Simulation summary

At the PET-OMAD-S (machine-learned potential) level, Sc3InGaN5 [Imm2] shows a formation energy from the elements of -1.22 eV per atom.

According to r²SCAN, tetragonal GaTi₂HfB [P4/mmm] (remark: without LO-TO splitting) has a top zone-centre optical mode of 697 cm^-1.

At the HSE level, orthorhombic Zr₂Na₂RbCsO₆ [Amm2] shows a cell volume per atom of 17.3 Å³/atom.

According to r²SCAN, trigonal Mg₂CaP₂ [P-3m1] (-3.6% uniaxial strain along [0001], other dimensions held) (remark: without LO-TO splitting) has a top zone-centre optical mode of 337 cm^-1.